First-principles data

With HSE06, we obtain for an O vacancy with added NH near the interface of amorphous HfO2 on amorphous In2O3 (1.3 Å into the amorphous In2O3 from interface 1) (remark: one site in one model; this method missed its lab check) an isotropic N-14 hyperfine coupling constant of the atom with the largest spin density, charge state +1 of 25.7 MHz.
Calculations on an O vacancy with added NH near the interface of amorphous Al2O3 on amorphous InGaZnO4 (2.0 Å into the amorphous Al2O3 from interface 1) with HSE06 (remark: one site in one model; this method missed its lab check) yield an isotropic N-14 hyperfine coupling constant of the atom with the largest spin density, charge state +3 of 31.7 MHz.
Calculations on a V_O complex with 2 N replacing 2 neighboring O, near the a-SiO2/a-InGaZnO4 interface (in the amorphous InGaZnO4, 0.8 Å away from interface 1) with HSE06 (remark: one site in one model; this method missed its lab check) yield an isotropic N-14 hyperfine coupling constant of the atom with the largest spin density, charge state +1 of 19.3 MHz.
With HSE06, we obtain for a V_O complex with 2 N replacing 2 neighboring O, near the a-Al2O3/a-InGa3Zn2O8 interface (in the amorphous Al2O3, 0.7 Å away from interface 1) (remark: one site in one model; this method missed its lab check) an isotropic N-14 hyperfine coupling constant of the atom with the largest spin density, charge state +4 of 13.8 MHz.